DFT results

CsTi₂₇Mo₆C₃₀O₆ [P3̄1m, trigonal] was studied in r2SCAN, where its total magnetic moment per atom equals 0.00 μB per atom.
CsTa26Nb4S4 [Fmmm] was studied in r2SCAN, where its total magnetic moment per atom equals 0.00 μB per atom.
Ca₂ThN₂ [R3̄m, rhombohedral] was studied in r²SCAN+rVV10, where its total magnetic moment per atom equals 0.00 μB per atom.
Sr2ThAs2Se [P-3m1] was studied in r2SCAN, where its total magnetic moment per atom equals 0.00 μB per atom.
AgOsO₃ [R3̄c, rhombohedral] was studied in r2SCAN, where its total magnetic moment per atom equals 0.00 μB per atom.
Within r²SCAN+rVV10, ordered WSe₀.₅S₁.₅ [P6̄m2, hexagonal] is found to have a total magnetic moment per atom of 0.00 μB per atom.
Within r2SCAN, Ba₃Ti₁₄N₂₁ [P3, trigonal] is found to have a total magnetic moment per atom of 0.00 μB per atom.
Within r2SCAN, Mn₈Ge [I4/mmm, tetragonal] (remark: the magnetic order is undecided) is found to have a total magnetic moment per atom of 0.00 μB per atom.
In₁₅IrMo₈O₄₈ [Cmm2, orthorhombic] was studied in r²SCANh, where its total magnetic moment per atom equals 0.00 μB per atom.
Within r2SCAN, Zn₅Re₂N₈ [P4̄, tetragonal] is found to have a total magnetic moment per atom of 0.00 μB per atom.
Ni₉Al₄Si₁₂ [F4̄3m, cubic] was studied in r2SCAN, where its total magnetic moment per atom equals 0.00 μB per atom.
WMoO6 [P21] was studied in r²SCAN+rVV10, where its total magnetic moment per atom equals 0.00 μB per atom.
ZnAlReO3N [P-4m2] was studied in r2SCAN, where its total magnetic moment per atom equals 0.00 μB per atom.
GdAg14Cd6GaSn6Te14Se14 [C2] was studied in r²SCAN+rVV10 (remark: the magnetic order is undecided), where its total magnetic moment per atom equals 0.12 μB per atom.
Within r2SCAN, CrTi2N3 [I4/mmm] is found to have a total magnetic moment per atom of 0.00 μB per atom.
BaSc4Ru4 [Pmmn] was studied in r2SCAN, where its total magnetic moment per atom equals 0.00 μB per atom.